GeAs2Te4 (space group R-3m) by r2SCAN → calculated E_gap 0.36 eV
KVO3·H2O (space group P1) by HSE06 → calculated E_gap 4.40 eV
GaTeI (space group Pmn21) by HSE06 → calculated E_gap 2.28 eV
PdThN (space group P4/nmm) by r2SCAN+rVV10 → calculated E_gap 0.00 eV
BaAg2SnTe4 (space group I222) by HSE06 → calculated E_gap 0.00 eV
PtNa2S2 (space group Cmc21) by HSE06 → calculated E_gap 2.25 eV
Ru3Hf2LuSi3 (space group Amm2) by r2SCAN+rVV10 → calculated E_gap 0.00 eV
Sc2LiSbO6 (space group R3) by G0W0 with spin-orbit coupling → calculated E_gap 6.51 eV
BiBr2F (space group Immm) by HSE06 → calculated E_gap 3.50 eV
Sr2HfSnO6 (space group P21/c) by DD-r2SCANH with spin-orbit coupling → calculated E_gap 5.80 eV
thortveitite-type Ca2As2O7 by HSE06 → calculated E_gap 5.71 eV
SrHCl (space group P4/nmm) by HSE06 → calculated E_gap 5.04 eV
Li3Ge4Br11 (space group C2/m) by r2SCAN+D4 → calculated E_gap 2.81 eV
WOBr4 (space group I4) by r2SCAN+rVV10 → calculated E_gap 1.27 eV
InAcSb2 (space group Cmcm) by r2SCAN → calculated E_gap 0.00 eV
FeN (space group F-43m) by HSE06 → calculated E_gap 1.56 eV
Li2CaIn (space group Fm-3m) by r2SCAN → calculated E_gap 0.00 eV
MgAs2O6 (space group P-31m) by r2SCAN+rVV10 → calculated E_gap 4.07 eV
Cu2LaGe2 (space group I4/mmm) by r2SCAN → calculated E_gap 0.00 eV
IrTeI (space group C2/m) by HSE06 → calculated E_gap 1.16 eV
BeLiB2N3 (space group C2) by PBE → calculated E_gap 2.92 eV
GaAsO4 (space group P-43n) by HSE06 → calculated E_gap 5.76 eV
CaPbBr4 (space group P21212) by rev-vdW-DF2 → calculated E_gap 3.34 eV
Al2PbS4 (space group I-4) by HSE06 → calculated E_gap 3.15 eV